{"formula": "Br₆Cu₂Te", "sg": "R3̄", "case": "uniaxial strain ε = -1.2% along [11̄00]", "xc": "HSE06+D3", "remark": "without LO-TO splitting", "ω_max(Γ) [cm^-1]": 194}
{"formula": "Al₂GaInSb₄", "sg": "P4̄m2", "case": "at 2 GPa", "xc": "PBEsol", "remark": "without LO-TO splitting", "ω_max(Γ) [cm^-1]": 335}
{"formula": "CoLi₇", "sg": "I4/mmm", "xc": "PBEsol", "remark": "without LO-TO splitting", "ω_max(Γ) [cm^-1]": 408}
{"formula": "AuClCs₃I₂Na", "sg": "Pm", "xc": "r2SCAN", "remark": "without LO-TO splitting", "ω_max(Γ) [cm^-1]": 145}